Simulation summary

When tetragonal SrHfO3 in I4/mcm is calculated with a fit to the RPA's screening (on r²SCAN's bands), the screening wave vector is 1.44 Å⁻¹. We ran a fit to the RPA's screening (on r²SCAN's bands) on potassium copper zirconium sulfide (KCuZrS3) in Cmcm and found that its screening wave vector is 1.26 Å⁻¹. When calcium vanadium oxide (Ca4V2O9) in P-3c1 is calculated with a fit to the RPA's screening (on r²SCAN's bands), the screening wave vector is 1.40 Å⁻¹. We ran a fit to the RPA's screening (on r²SCAN's bands) on Na3OBr antiperovskite and found that its screening wave vector is 1.16 Å⁻¹. When RaTiO3 in R3m is calculated with a fit to the RPA's screening (on r²SCAN's bands), the screening wave vector is 1.46 Å⁻¹. We ran a fit to the RPA's screening (on r²SCAN's bands) on ilmenite-type ZnGeO3 in R-3 and found that its screening wave vector is 1.49 Å⁻¹. When magnesium aluminum oxide (Mg7Al22O40) in Cm is calculated with a fit to the RPA's screening (on r²SCAN's bands), the screening wave vector is 1.44 Å⁻¹. When RbSb2Se4 in P-1 is calculated with a fit to the RPA's screening (on r²SCAN's bands), the screening wave vector is 1.16 Å⁻¹. We ran a fit to the RPA's screening (on r²SCAN's bands) on HgAg2SiSe3S in Cm and found that its screening wave vector is 1.21 Å⁻¹. We ran a fit to the RPA's screening (on r²SCAN's bands) on thallium mercury tin selenide (Tl2HgSnSe4) in I-42m and found that its screening wave vector is 1.20 Å⁻¹. We ran a fit to the RPA's screening (on r²SCAN's bands) on Ge8Te7S in P-1 and found that its screening wave vector is 1.18 Å⁻¹. When CBrF3 in P21/c is calculated with a fit to the RPA's screening (on r²SCAN's bands), the screening wave vector is 1.33 Å⁻¹. When chalcopyrite ZnSiAs2 is calculated with a fit to the RPA's screening (on r²SCAN's bands), the screening wave vector is 1.22 Å⁻¹. When thenardite-type Cd2SiO4 is calculated with a fit to the RPA's screening (on r²SCAN's bands), the screening wave vector is 1.42 Å⁻¹. When InAsSe in Pbam is calculated with a fit to the RPA's screening (on r²SCAN's bands), the screening wave vector is 1.18 Å⁻¹. When Y2ZrO5 in C2/c is calculated with a fit to the RPA's screening (on r²SCAN's bands), the screening wave vector is 1.41 Å⁻¹. We ran a fit to the RPA's screening (on r²SCAN's bands) on lithium barium nitride (LiBaN) in Pnma and found that its screening wave vector is 1.21 Å⁻¹. When magnesium tin phosphide (MgSnP2) in I-42d is calculated with a fit to the RPA's screening (on r²SCAN's bands), the screening wave vector is 1.16 Å⁻¹. When cesium yttrium copper sulfide (CsY2CuS4) in Cmcm is calculated with a fit to the RPA's screening (on r²SCAN's bands), the screening wave vector is 1.27 Å⁻¹. We ran a fit to the RPA's screening (on r²SCAN's bands) on sodium tantalum nitride (NaTaN2) in R-3m and found that its screening wave vector is 1.36 Å⁻¹. We ran a fit to the RPA's screening (on r²SCAN's bands) on monoclinic Cu2SiS3 in Cc and found that its screening wave vector is 1.31 Å⁻¹. When YSb3Se6 in P21/m is calculated with a fit to the RPA's screening (on r²SCAN's bands), the screening wave vector is 1.19 Å⁻¹. We ran a fit to the RPA's screening (on r²SCAN's bands) on BiSc3S6 in P21/m and found that its screening wave vector is 1.30 Å⁻¹. When indium tin oxide (In4SnO8) in C2/m is calculated with a fit to the RPA's screening (on r²SCAN's bands), the screening wave vector is 1.34 Å⁻¹. We ran a fit to the RPA's screening (on r²SCAN's bands) on SrI2 in Pbca and found that its screening wave vector is 1.16 Å⁻¹. When wurtzite CdS is calculated with a fit to the RPA's screening (on r²SCAN's bands), the screening wave vector is 1.23 Å⁻¹. We ran a fit to the RPA's screening (on r²SCAN's bands) on Pb2UO5 in C2/c and found that its screening wave vector is 1.32 Å⁻¹. When cesium yttrium cadmium selenide (CsYCdSe3) in Cmcm is calculated with a fit to the RPA's screening (on r²SCAN's bands), the screening wave vector is 1.20 Å⁻¹. We ran a fit to the RPA's screening (on r²SCAN's bands) on cadmium tin sulfide (Cd2SnS4) in I-42m and found that its screening wave vector is 1.20 Å⁻¹. We ran a fit to the RPA's screening (on r²SCAN's bands) on GeSb2Te4 in R3m and found that its screening wave vector is 1.17 Å⁻¹. When ordered In0.75Al0.25N in Pmn21 is calculated with a fit to the RPA's screening (on r²SCAN's bands), the screening wave vector is 1.33 Å⁻¹. We ran a fit to the RPA's screening (on r²SCAN's bands) on C4N5S3 in P21/c and found that its screening wave vector is 1.26 Å⁻¹.